Simulation summary

Formula; Symmetry; Case; Functional; Remark; Result
initially bare Nb(110), after adsorbing 19.6 F per nm²; -; 0.92 nm² cell; r2SCAN+rVV10; a rebuilt layer, which a real surface needn't reach; number of cleaved back bonds in the supercell 6
orthorhombic HfO2 (Pbcn, nonpolar) doped with 6.25 cation% Sc and 3.12 anion% H; -; σ = 0, single SQS configuration, Hf30Sc2O62H2; r2SCAN+rVV10; -; "effective coordination number (ECN) of H 2.9; average bond length lav of H 2.177 Å"
4H-SiC; -; Mg–Mg complex (Mg_{Si}–Mg_{Si}), 4H polytype, charge -1, spin 3/2, on the hexagonal site of Si and the quasi-cubic site of Si, about C1 symmetry, nucleus: Si with 4 C at 1.81 to 1.89 Å, 3.89 Å from the atom with the most spin; r2SCAN on HSE06 geometries; the isotropic part lacks core polarization; "isotropic hyperfine constant a(²⁹Si) 10.4 MHz; b(²⁹Si) (A∥ = a + 2b) -0.47 MHz"
unsupported (001) nanosheet comprising 6 cationic layers of orthorhombic Pca21-Hf0.5Zr0.5O2; -; polarization along c, Hf and Zr on alternating planes, (1×2) surface cell of 53 Å² with 1 extra F⁻ on the positive side and 1 F on O sites on the negative side; r2SCAN+rVV10; "not checked against measurements; the k-mesh can miss a band edge"; "electron affinity of the negative polar surface 3.74 eV; calculated energy gap (counting any surface states) 4.0 eV"
pseudomorphic Al0.25Ga0.75N on GaN(0001); -; "Al atom (bonded to 3 N at 1.88 to 1.90 Å; 1.9 Å from the defect's centre; 3.6 Å into the Al0.25Ga0.75N from the interface at the N face (000-1) of GaN) at an N vacancy (charge 0; spin moment 1 μB; 4.1 Å into the Al0.25Ga0.75N from the interface at the N face (000-1) of GaN) in a stack"; PBEsol ΔSCF on HSE06 geometries; "atoms' shifts narrowly missed their lab check; one small model of the interface; the alloy is an ordered stand-in; the mean of any spin-split line; includes a move of the unpaired electrons, which photoemission may not show; the frozen core made Al's shifts 12% off in test molecules"; Al 2p core-level shift relative to the same atom in the defect-free structure 0.04 eV
a-Ga-Zn-O (cation ratio Ga:Zn = 2:1); -; "H atom (neighbours Ga at 1.63 Å (which has 3 O), Zn at 1.76 Å (4 O); nearest O at 2.52 and 2.69 Å) at interstitial H (charge -1; as H on metal; nearest metals Ga at 1.6 Å, Zn at 1.8 Å, Ga at 3.0 Å, Ga at 3.1 Å and Ga at 3.2 Å)"; HSE06 on r2SCAN geometries; "such values missed their lab check, which had only other elements; a learned potential made the glass; usually not the lowest form at this charge; includes a lasting rearrangement of the glass"; "C_Q(²H) 0.091 MHz; EFG asymmetry parameter η 0.06"
a-In-Ga-O (cation ratio In:Ga = 1:1); -; "In atom (bonded to 5 O; to 6 O without the defect; 3.44 Å from the defect) at an O vacancy with one H 3.4 Å away (charge -1; as H on metal; the missing O was bonded to 3 In and 1 Ga; the metals nearest to the vacant site are In at 1.5 Å, In at 2.0 Å, Ga at 2.2 Å, In at 3.3 Å and Ga at 3.6 Å)"; r²SCAN; "not checked against measurements; a learned potential made the glass; metals trap two of the electrons, and in HSE06 such forms are almost never as stable as charge +1; without the cell's charged background, about 0.2 eV higher per unit of positive charge; with the core hole its sign may differ"; "initial-state chemical shift of the In 1s binding energy from its mean in the defect-free film 0.35 eV; initial-state In 1s core-level shift (CLS) from the same atom's binding energy in the pristine structure 0.14 eV"
Si; -; S–Ni complex (S_{Si}–Ni_{i}), charge +1, spin 1/2, about C1 symmetry, nucleus: Si with 4 Si at 2.34 to 2.36 Å, 7.01 Å from the atom with the most spin; PBEsol on HSE06 geometries; the isotropic part lacks core polarization; "isotropic hyperfine constant a(²⁹Si) -13.0 MHz; b(²⁹Si) (A∥ = a + 2b) -0.50 MHz"
HfO2 in the antipolar Pbca structure, dual-substituted on the cation sublattice with 3.12% Ba and 6.25% Nb; -; σ = 0, single SQS configuration, Hf29Nb2BaO64; r²SCAN; not checked against measurements; "short lattice constant of the pseudocubic cell 5.024 Å; second-longest pseudocubic lattice parameter 5.085 Å; max(apc, bpc, cpc) 5.246 Å"
CH3NH2 adsorbate on D0₂₃-type ZrAl3(110), Al termination; -; -; r2SCAN+rVV10//rev-vdW-DF2; the same calculation in rev-vdW-DF2 missed its lab check; "ΔE_ads (negative for stable adsorption) -1.26 eV; formation energy w.r.t. CH4(g) + NH3(g) + H2(g) -0.11 eV"
h-BN; P63/mmc; C on N's site next to C on N's site, at the measured lattice, charge -1, spin 1/2, about C2v symmetry, nucleus: N with 3 B at 1.41 to 1.45 Å, 2.58 Å from the atom with the most spin; r2SCAN on HSE06 geometries; -; "¹⁴N nuclear quadrupole coupling constant 0.37 MHz; net spin within the atom's Voronoi cell -0.004 electrons"
amorphous In-Ga-Zn-O (In:Ga:Zn = 2:3:1); -; O atom (neighbours Ga at 1.84 Å (which has 4 O), Ga at 1.84 Å (5 O), In at 2.21 Å (6 O)), defect-free, melt-quenched sample 2, broadened by 1 eV, energy scale aligned to the experimental peak of ZnO; LAK with a full core hole on r2SCAN geometries; "such values missed their lab check; a learned potential made the glass"; "O K-edge onset energy (σ = 0.25 Mb) 532.08 eV; O K-edge XAS centroid (528–548 eV) 538.73 eV; O K-edge NEXAFS peak position (1st of 3) 533.8 eV; O K-edge absorption peak energy (2nd of 3 peaks) 538.2 eV; oxygen K-edge NEXAFS peak position (3rd peak out of 3) 541.0 eV"
amorphous SiO2 of low density; -; reaction Si-O + HCl → Si-Cl + H-O of one molecule with one Si-O bond, at one 1.62 Å bond picked for a low transition state, with the attacked Si bonded to 4 O, and the leaving O to 2 Si at an angle of 123° to the bond, before the molecule comes; r2SCAN+rVV10; the glass is a bond-switching model; "net Bader charge of the silicon atom under attack 3.26 e; partial charge (Bader) on the leaving O -1.62 e"
AlH(N(CH3)3)* → Al(N(CH3)3)* + H* on the Al/Ru-terminated RuAl(110) surface; -; -; RPBE//rev-vdW-DF2; this method puts whole depositions too far uphill; ΔE of reaction with adsorbates at infinite separation 0.02 eV
gas-phase dissociative electron attachment e⁻ + MnCp(CO)2(N2) → MnCp(CO)2⁻ + N2; -; -; PBE0-D3(BJ)//ωB97X-D3(BJ); "not checked against measurements; the double hybrid and the other functionals disagree"; Eth (thermochemical, 0 K) -0.43 eV
wurtzite GaN; P63mc; P on N's site next to P on N's site, charge +1, spin 1/2, about Cs symmetry, nucleus: Ga with 3 N at 1.92 to 1.93 Å and 1 P at 2.24 Å, 2.24 Å from the atom with the most spin, mean of 2 alike; HSE06; this charge is never the stable one; "CQ(⁶⁹Ga) 14.9 MHz; EFG asymmetry parameter η 0.08; net spin within the atom's Voronoi cell 0.000 electrons; s contribution to the site's PAW-sphere spin magnetisation -0.001 electrons; net p-electron spin within the atom's projector augmented-wave sphere -0.004 electrons; Nd↑ − Nd↓ in the atom's PAW sphere 0.002 electrons"
missing O atom near the interface of a HfO2 film on GaN(0001); -; interface 1 between GaN (Ga face, (0001)) and amorphous HfO2, 3.0 Å into the HfO2, 3 Hf nearest neighbours; HSE06; "one site in one model; one charge is only metastable; the glass itself may hold the carrier; includes a wider rearrangement of the stack; the defect moves or rebonds away from this site; a lower structure may be missing; this method missed its lab check; includes rebonding"; "position of the vertical +1 → +2 level above the top of the valence band of GaN 2.42 eV; relaxation energy after the vertical transition from charge +1 to +2 1.51 eV; ΔQ = (Σ mi ΔR_i²)^½ between charge states +2 and +1 20.3 amu^½ Å"
amorphous In-Ga-Zn-O (In:Ga:Zn = 3:2:1); -; O atom (bonded to 2 In, 1 Ga and 1 Zn at 1.97 to 2.18 Å), quenched sample no. 5, free of defects; r2SCAN with semicore states; "such values missed their lab check; a learned potential made the glass"; electric quadrupole coupling constant C_Q of the O-17 nucleus -2.19 MHz
vitreous As2Se3; -; one NO molecule, guest at the saddle point, in the migration bottleneck of one glass model, centred 1.96 Å from the nearest atom before gas insertion, tightest contact N to Se 2.66 Å; r2SCAN+rVV10; "a learned potential made the glass; the search can miss sites where the gas takes an electron or reacts"; "q_Bader(molecule) -0.20 e; spin moment on the molecule normalized to the free-molecule value 0.87; length of the intramolecular bond (r_intra) 1.178 Å; maximum host-atom displacement 1.40 Å; energy cost of deforming the glass 0.55 eV"
pristine aluminum (111) substrate; -; "C atom (bonded to 3 H and N; one of 6 alike) of intact adsorbed HfCp(NMe2)3, adsorbed at an areal density of 0.91/nm²"; RPBE ΔSCF on r2SCAN+rVV10 geometries; "its lab check passed, but had no case like this; the hole is probably overscreened in this small cell; a charge-transfer final state, so the main line may lie higher"; C 1s BE (vs. EF, one-point calibration to experiment) 286.97 eV
reaction Rh(cod)(Cp)* → Rh(cyclo[CH2CH2CHCHCH2CHCHCH])(Cp)* + H* on Rh(211) precovered with 7.3 CO per nm²; -; 1.78 nm² cell, cod: 1,5-cyclooctadiene; harmonic transition-state theory on rev-vdW-DF2; "this method missed its lab check on clean surfaces' barriers; the barrier may be far too high, as the path may not begin at the reactant's lowest pose; may be too fast, as any rise to the separated fragments isn't counted"; common logarithm of the reaction probability per surface collision from the gas phase at 300 °C, layer blocking not included 0.0
Os; P6_3/mmc; vacancy-assisted Rh migration, substituting for Os, as a complex with a vacant Os site; RPBE on r2SCAN geometries; not checked against measurements; "migration barrier within the (001) plane 2.98 eV; upper bound on the migration barrier for three-dimensional diffusion 3.15 eV; energy of the highest solute–vacancy exchange transition state above the lowest-energy solute–vacancy pair 2.49 eV; binding energy of the solute–vacancy pair (positive values mean binding) 0.18 eV"
13.1 O atoms nm⁻² on initially bare Si0.5Ge0.5(100) with p(2×2) buckled dimers; -; periodic surface cell, 1.23 nm² in area; HSE06//r2SCAN+rVV10; "a rebuilt layer, which a real surface needn't reach; one random arrangement of the alloy; r2SCAN+rVV10 missed its lab check on level shifts"; shift of the vacuum level from the unmodified surface, relative to the potential deep in the slab -0.51 eV
cation-codoped polar orthorhombic Hf0.5Zr0.5O2 containing Ca (3.12% of cation sites) and Ta (6.25% of cation sites); -; no applied stress, one quasirandom Zr15Hf14Ta2CaO64 supercell, single-domain homogeneous reversal by way of the T phase (P4_2/nmc); LDA; "the same calculation in r2SCAN+rVV10 missed its lab check; real films switch at far lower fields"; "homogeneous-switching coercive field from the path's steepest slope, forward 13.1 MV/cm; intrinsic coercive field from the maximum slope of the switching path, backward 13.8 MV/cm"